## Al4CuNiIr2 (space group Amm2)
AM05 results
electronic density of states near the Fermi level (within about 0.2 eV): 0.311 states/eV per atom